Calculated properties

ordered Cs₂Cd₀.₅Zn₀.₅Ge (C2/m)
functional: MACE-MPA-0 (machine-learned potential)
enthalpy of formation: -0.08 eV per atom

Mo₃Sb (Pm3̄n), biaxially strained by +3% in the (001) plane
functional: r2SCAN
DOS within ~0.2 eV of EF: 0.697 states/eV per atom
elastic strain energy: 37.96 meV atom⁻¹
mean biaxial stress (tension positive): 11.72 GPa

Ru₄CuAl₅ (P4/mmm)
functional: PBEsol
DOS within ~0.2 eV of EF: 0.613 states/eV per atom

CuGe₂As₃ (Imm2)
functional: mBEEF
remark: doubtful: it includes the strain energy of another functional's geometry
enthalpy of formation: -0.07 eV per atom